Simulation summary

orthorhombic Ag2CuO2 [Immm] by r²SCAN+U -> ρ_calc 8.00 g/cm^3, ΔE vs. competing phases 50 meV per atom, electronic density of states at the Fermi level N(EF) 0.13 per eV per atom
tetragonal Fe9Sn [P4/mmm] by r²SCAN -> ρ_calc 8.06 g/cm^3, ΔE vs. competing phases 91 meV per atom, cohesive energy (E_coh) 4.43 eV per atom, electronic density of states at the Fermi level N(EF) 0.60 per eV per atom
tetragonal MgIn2Te4 [I-4] by r²SCAN+rVV10 -> ρ_calc 5.15 g/cm^3, ΔE vs. competing phases -11 meV per atom, cohesive energy (E_coh) 3.05 eV per atom; vs measured: MgIn2Te4 (β-Cu2HgI4 type, I-42m): density = 5.39 g/cm³
monoclinic Sr3LaScN4 [P21/c] by r²SCAN -> ρ_calc 4.81 g/cm^3, ΔE vs. competing phases 33 meV per atom, cohesive energy (E_coh) 4.78 eV per atom
orthorhombic SrCu2O3 [Cmmm] by r²SCAN+U -> ρ_calc 5.50 g/cm^3, ΔE vs. competing phases 10 meV per atom
trigonal TlYNbO2 [P-3m1] by r²SCAN -> ρ_calc 7.28 g/cm^3, ΔE vs. competing phases 327 meV per atom, cohesive energy (E_coh) 5.72 eV per atom, electronic density of states at the Fermi level N(EF) 0.38 per eV per atom
tetragonal BeSi2Sb2 [I-4] by r²SCAN+rVV10 -> ρ_calc 4.38 g/cm^3, ΔE vs. competing phases 71 meV per atom, cohesive energy (E_coh) 3.75 eV per atom
rhombohedral TaRe2C2 [R-3m] by r²SCAN -> ρ_calc 16.73 g/cm^3, ΔE vs. competing phases 185 meV per atom, cohesive energy (E_coh) 7.81 eV per atom, electronic density of states at the Fermi level N(EF) 0.33 per eV per atom
La3InO6 [Cmc21] by r²SCAN -> ρ_calc 6.34 g/cm^3, ΔE vs. competing phases 29 meV per atom, cohesive energy (E_coh) 6.33 eV per atom
orthorhombic Sr3LaWN5 [Cmcm] by r²SCAN -> ρ_calc 5.56 g/cm^3, ΔE vs. competing phases 260 meV per atom, cohesive energy (E_coh) 5.12 eV per atom
monoclinic SrNiC [C2/m] by r²SCAN -> ρ_calc 4.86 g/cm^3, ΔE vs. competing phases 27 meV per atom, cohesive energy (E_coh) 4.82 eV per atom, electronic density of states at the Fermi level N(EF) 0.28 per eV per atom
monoclinic Zn3SnSe5 [P21] by r²SCAN+rVV10 -> ρ_calc 5.31 g/cm^3, ΔE vs. competing phases 28 meV per atom, cohesive energy (E_coh) 3.12 eV per atom